HSE06 on r²SCAN geometries gives the nearest metal to an H on metal at interstitial H (charge -1) in InGaZnO₄ (amorphous, quench rate = 270 K/ps) (remark: such values missed their lab check; a learned potential made the glass; some sites aren't minima in HSE06; some sites include a lasting rearrangement of the glass; most sites probably have a lower form) a ⁶⁷Zn nuclear quadrupole coupling constant C_Q (mean absolute value, 14 sites with Zn in that position) of 23.6 MHz, an unsigned ⁶⁷Zn QCC (C_Q), min. over 14 Zn sites of 10.9 MHz, a 14-site maximum of the magnitude of C_Q = eQV_zz/h for Zn-67 where the atom in question is Zn of 49.5 MHz, a variability (1 SD) in the magnitude of the ⁶⁷Zn QCC (C_Q) across 14 Zn-occupied sites of 10.1 MHz, a size of the quadrupole coupling C_Q of ⁶⁷Zn (mean over the 9 sites where it's bonded to 3 O and 1 H) of 20.6 MHz and a size of the quadrupole coupling C_Q of ⁶⁷Zn (mean over the 4 sites where it's bonded to 4 O and 1 H) of 23.9 MHz.